First-principles data

- Al(CH3CH(CH3)O)I2 on the Al-terminated γ-TiAl(110) surface: rev-vdW-DF2 (remark: some starts fell apart, so it may be short-lived) smallest bond length between Al of the adsorbate and Ti of the surface 2.69 Å, minimum Al(ads)-Al(surf) bond distance 2.74 Å, smallest bond length between O of the adsorbate and Al of the surface 1.88 Å, smallest bond length between I of the adsorbate and Al of the surface 2.93 Å, d(C–C) in the adsorbate 1.52 Å, Al–O bond length in the adsorbate 1.86 Å